First-principles data

HSE06+D3 gives ordered Hf0.5Zr0.5Cl2 in Pm, No. 6 a cell volume per atom of 21.3 Å^3/atom.
r2SCAN+D3(BJ) predicts that Ba2CaV2O8 in R-3m, No. 166 has a cell volume per atom of 14.9 Å^3/atom.